First-principles data

* gaseous W(CO)4(NCMe), name: (acetonitrile)tetracarbonyltungsten: ωB97M-V//ωB97X-D3(BJ) energy change of the cation on relaxation from the neutral geometry -0.22 eV, E(anion//anion) − E(anion//neutral) -0.11 eV
* gaseous BiF2, name: bismuth difluoride: ωB97M-V//ωB97X-D3(BJ) energy change of the cation on relaxation from the neutral geometry -0.13 eV
* gaseous Pd(acac), name: (acetylacetonato)palladium: ωB97M-V//ωB97X-D3(BJ) (remark: spin-contaminated) energy change of the cation on relaxation from the neutral geometry -0.45 eV
* gaseous VF4, name: vanadium tetrafluoride: ωB97M-V//ωB97X-D3(BJ) (remark: a structure keeps a stray imaginary mode) energy change of the cation on relaxation from the neutral geometry -0.53 eV, E(anion//anion) − E(anion//neutral) -0.88 eV
* gaseous FeCl(CO)4, name: tetracarbonylchloroiron: ωB97M-V//ωB97X-D3(BJ) (remark: a ground state's spin is unsure) energy change of the cation on relaxation from the neutral geometry -0.29 eV
* gaseous LuCl2, name: lutetium dichloride: ωB97M-V//ωB97X-D3(BJ) energy change of the cation on relaxation from the neutral geometry -0.13 eV, E(anion//anion) − E(anion//neutral) -0.19 eV
* gaseous GeMe2F2, name: difluorodimethylgermane: ωB97M-V//ωB97X-D3(BJ) energy change of the cation on relaxation from the neutral geometry -0.70 eV
* gaseous ZnMe(iPr), name: isopropyl(methyl)zinc: ωB97M-V//ωB97X-D3(BJ) energy change of the cation on relaxation from the neutral geometry -0.56 eV
* gaseous HfF4(NHMe2), name: (dimethylamine)tetrafluorohafnium: ωB97M-V//ωB97X-D3(BJ) ΔE for relaxation of the cation from the neutral geometry to a weakly bound fragment complex -2.20 eV
* gaseous GaOI, name: iodooxogallium: ωB97M-V//ωB97X-D3(BJ) energy change of the cation on relaxation from the neutral geometry -0.23 eV, E(anion//anion) − E(anion//neutral) -1.06 eV
* gaseous Ir(CNMe), name: (methyl isocyanide)iridium: ωB97M-V//ωB97X-D3(BJ) energy change of the cation on relaxation from the neutral geometry -0.13 eV, E(anion//anion) − E(anion//neutral) -0.52 eV
* gaseous ZnCl(acac), name: (acetylacetonato)chlorozinc: ωB97M-V//ωB97X-D3(BJ) energy change of the cation on relaxation from the neutral geometry -0.41 eV, E(anion//anion) − E(anion//neutral) -0.28 eV
* gaseous MoH(CO)2, name: dicarbonylhydridomolybdenum: ωB97M-V//ωB97X-D3(BJ) (remark: a ground state's spin is unsure) energy change of the cation on relaxation from the neutral geometry -0.48 eV, E(anion//anion) − E(anion//neutral) -0.33 eV
* gaseous ZrF4(NMe3), name: tetrafluoro(trimethylamine)zirconium: ωB97M-V//ωB97X-D3(BJ) ΔE for relaxation of the cation from the neutral geometry to a weakly bound fragment complex -1.94 eV
* gaseous PH2(NHMe), name: (methylamino)phosphine: ωB97M-V//ωB97X-D3(BJ) energy change of the cation on relaxation from the neutral geometry -1.12 eV
* gaseous P2H4, name: diphosphane: ωB97M-V//ωB97X-D3(BJ) energy change of the cation on relaxation from the neutral geometry -0.91 eV